Calculated properties

formula & system & functional & length of the developing silicon–fluorine bond [Å] & Mayer bond order of the forming Si-F bond \\
\hline
activated complex through which RuH$_3$(O)F and SiH$_4$ exchange ligands in the gas phase to form RuH$_4$(O) and SiH$_3$F & singlet path & ωB97X-D3(BJ) & 1.86 & 0.54 \\